First-principles data

gaseous PdH(hfac), name: (hexafluoroacetylacetonato)hydridopalladium by ωB97M-V//ωB97X-D3(BJ) -> palladium 4d content of the orbital containing the added electron in the relaxed negative ion 43 %, hydrogen 1s content of the orbital containing the added electron in the relaxed negative ion 25 %, palladium 5s content of the orbital containing the added electron in the relaxed negative ion 16 %, oxygen 2p content of the orbital containing the added electron in the relaxed negative ion 5 %, fraction of the relaxed anion's excess-electron orbital outside the occupied free-atom shells 10 %, √⟨r²⟩ of the excess-electron orbital at the anion's equilibrium structure 1.7 Å